Task: estimate the DFT-r2SCAN result for Ba4SnS5 (space group I4/m).
Answer: calculated E_gap 2.0 eV